Calculated properties

| Formula | Space group | Theory | Result |
|---|---|---|---|
| tetragonal Ag2SeI4 | I4/m | EV93 | mean electron mass 0.80 m_e |
| orthorhombic La2Rh | Pnnm | DFT-PBEsol | volume 31.3 Å³/atom |